formula	symmetry	theory	remark	mixing energy relative to Cu<sub>3</sub>VTe<sub>4</sub> and Ag<sub>3</sub>VTe<sub>4</sub> in the P-43m structure [meV atom⁻¹]
Cu2AgVTe4	No. 111	LDA	doubtful: the cell and its end members may not have kept one structure	-5.005